First-principles data

Calculations on the Pd-doped (202̄1)[12̄10] symmetric tilt GB in hcp Ru (substituting for Ru 1.2 Å from the boundary plane, one solute atom per 0.72 nm²) with DFT-r2SCAN (remark: this method missed its lab check) yield a segregation energy from a substitutional site in bulk Ru (negative if bound) of -0.24 eV.

Calculations on Mg at the Ru(0001)/TiN(111) coincidence interface with Ti-terminated TiN (one solute atom per 1.01 nm², matched at 16:13 surface cells, rotated by 13.9°, TiN strained by 0.3% and 0.3%) with DFT-PBEsol (remark: not checked against measurements; an idealized interface, with no sites tried inside the TiN) yield a segregation energy from a substitutional site in bulk Ru (negative if bound) (most stable site) of -0.31 eV.

Calculations on Si at the coincidence interface of Ru(0001) with two sheets of graphene (one solute atom per 0.82 nm², matched at 13:16 surface cells, rotated by 13.9°, graphene strained by -1% and -1%) with r2SCAN+rVV10 (remark: not checked against measurements; an idealized interface, with no sites tried inside the graphene) yield a segregation energy from a substitutional site in bulk Ru (negative if bound) (most stable site) of -1.12 eV.

With RPBE, we obtain for Mg segregated to the coincidence interface between Ru(0001) and O-terminated alpha-quartz SiO₂(0001) (one solute atom per 0.82 nm², matched at 13:4 surface cells, rotated by 13.9°, SiO2 strained by -0.9% and -0.9%) (remark: not checked against measurements; an idealized interface, with no sites tried inside the SiO2; a lower, rearranged form isn't counted) a segregation energy from a substitutional site in bulk Ru (negative if bound) (most stable site) of -3.13 eV.